VC₂O₆ (space group P2₁/c, #14) by r2SCAN+U => mean phonon frequency ⟨ω⟩ for V atoms 310 cm-1, mean phonon frequency ⟨ω⟩ for C atoms 984 cm-1, mean phonon frequency ⟨ω⟩ for O atoms 530 cm-1
BiZnCa₂As (space group P2₁/m, #11) by r2SCAN and r2SCAN+rVV10 => high-frequency dielectric constant 11.5, ε0 − ε∞ 7.33, index of refraction (n) 3.39, refractive index anisotropy (Δn) 0.825, sub-bandgap reflectance 0.296, electronic part of the polarisability (αel) 26.0 Å³ per formula unit
Cs2KVF6 (space group R-3m) by r2SCAN+U and HSE06 => highest infrared-active longitudinal optical mode frequency 554 cm-1
SnLi₈O₆ (space group R3̄, #148) by r²SCAN => wavenumber ν̃ of the most intense IR line 563 cm-1, IR intensity of the most intense mode 2030 km/mol, infrared intensity sum 7798 km/mol, highest infrared-active longitudinal optical mode frequency 766 cm-1
CrAuS₂ (space group R3̄m, #166), temperature: 300 K by r²SCAN => κph 25 W m⁻¹ K⁻¹, κL (isotopically pure) 25 W m⁻¹ K⁻¹, phonon thermal conductivity for a grain size of 100 nm 11 W m⁻¹ K⁻¹, thermal diffusivity due to phonons 13 mm²/s, volumetric specific heat at constant volume 1.90 MJ/(m³ K), anharmonic linewidth/frequency (heat-capacity-weighted, %) 0.88
TaSr₃NaO₆ (space group R3̄c, #167) by r²SCAN => wavenumber ν̃ of the most intense IR line 300 cm-1, IR intensity of the most intense mode 1888 km/mol, infrared intensity sum 8757 km/mol, highest infrared-active longitudinal optical mode frequency 644 cm-1
PbCl2-type ThS2 (space group Pnma) by HSE06 + spin-orbit coupling => intrinsic σ/τ along the a axis at 900 K 8.9e-05 ×10¹⁸ per Ω m s, σbb/τ at zero doping and T = 900 K 7.9e-05 ×10¹⁸ per Ω m s, intrinsic electrical conductivity in the c direction divided by the relaxation time at 900 K 0.00010 ×10¹⁸ per Ω m s
MnZn₄Se₄S (space group Imm2, #44) by r2SCAN and PBEsol+U (remark: signs depend on the cell's orientation) => piezoelectric coefficient d15 1.0 pC/N, piezoelectric coefficient d24 -2.0 pC/N, piezoelectric coefficient d31 0.6 pC/N, piezoelectric coefficient d32 -0.4 pC/N, piezoelectric coefficient d33 -0.1 pC/N